Computed values

hexagonal Ti(10-11)/orthorhombic GeS(100)
functional: r2SCAN+rVV10
minimum interfacial distance: 2.27 angstrom
interface dipole barrier: -0.683 eV